DFT results

compound & symmetry & case & functional & remark & specific surface energy [J m⁻²] \\
\hline
Mg$_{2}$LaPt$_{2}$ & I4/mmm & (100) slab, 8.1 Å film & r2SCAN+SOC & doubtful: it includes the strain energy of another functional's geometry & 1.15 \\
CaRhSi & P4/nmm & (100) slab, 14.3 Å film & r2SCAN+SOC & - & 1.21 \\
MnFe$_{2}$Ga & Immm & (010) slab, 6.0 Å film & HSE06 & doubtful: it includes the strain energy of another functional's geometry & 1.31 \\
ordered In$_{0.6}$Ga$_{0.4}$As$_{0.2}$Sb$_{0.8}$ & Imm2 & (100) slab, 8.9 Å film & AM05 & doubtful: it includes the strain energy of another functional's geometry & 0.45 \\
Co$_{2}$CuAl$_{3}$ & P4/mmm & (110) slab, 6.0 Å film & SOGGA & doubtful: it includes the strain energy of another functional's geometry & 2.23 \\
RhTeS$_{2}$ & R$\bar{3}$m & (11$\bar{2}$0) slab, 7.1 Å film & r2SCAN+D3(BJ)-ATM+SOC & doubtful: it includes the strain energy of another functional's geometry & 0.83 \\
SrPd2Al & Pmmn & (010) surface, 13.8 Å film & HSE06 & doubtful: it includes the strain energy of another functional's geometry & 1.03 \\
Mg$_{3}$N$_{2}$ & R$\bar{3}$c & (11$\bar{2}$0) slab, 10.8 Å film & HSE06 & - & 1.66 \\
ordered AlAs$_{0.6}$Sb$_{0.4}$ & Cm & (010) slab, 6.2 Å film & r2SCAN & - & 0.77 \\
MgAg2Zn & Fm-3m & (110) surface, 9.0 Å film & r2SCAN & - & 0.96 \\
VCo$_{2}$Si$_{3}$ & R3m & (11$\bar{2}$0) slab, 7.5 Å film & HSE06 & doubtful: it includes the strain energy of another functional's geometry & 2.31 \\
TiAuCuIn & F$\bar{4}$3m & (110) slab, 9.0 Å film & HSE06 & doubtful: it includes the strain energy of another functional's geometry & 1.27 \\
K$_{2}$CN$_{2}$ & C2/m & (100) slab, 10.9 Å film & r2SCAN & - & 0.54 \\
ordered Hg$_{0.5}$Zn$_{0.5}$S & R3m & (11$\bar{2}$0) slab, 5.9 Å film & r2SCAN & - & 0.35 \\
Ti$_{4}$MnBi$_{2}$ & I4/mcm & (101) slab, 8.9 Å film & PET-OMat-S (machine-learned potential) & - & 1.41 \\
Li$_{5}$ReN$_{4}$ & Pmmn & (010) slab, 6.7 Å film & PBEsol & - & 0.98 \\
BaYCuSe$_{3}$ & P2$_{1}$/m & (010) slab, 8.2 Å film & HSE06 & - & 0.61 \\
ZrPd$_{5}$In$_{4}$ & P4/mmm & (110) slab, 7.1 Å film & HSE06 & doubtful: it includes the strain energy of another functional's geometry & 0.98 \\
ilmenite-type ZnGeO$_{3}$ & R$\bar{3}$ & (10$\bar{1}$1) slab, 16.5 Å film & SevenNet-l3i5 (machine-learned potential) & - & 1.16 \\
BaSr$_{2}$Pd & Cmcm & (001) slab, 20.7 Å film & PBEsol & - & 0.40 \\
Na$_{2}$CdSiSe$_{4}$ & I$\bar{4}$ & (100) slab, 13.4 Å film & PET-MAD-S 1.6 (machine-learned potential) & - & 0.26 \\
Y$_{6}$C$_{2}$N & C2/m & (010) slab, 3.5 Å film & r2SCAN+SOC & doubtful: it includes the strain energy of another functional's geometry & 1.15 \\
Hf2NiP & P21/m & (010) surface, 7.1 Å film & HSE06 & doubtful: it includes the strain energy of another functional's geometry & 2.34 \\
ScAlTa2O8 & Cmmm & (010) surface, 10.1 Å film & SOGGA & doubtful: it includes the strain energy of another functional's geometry & 0.55 \\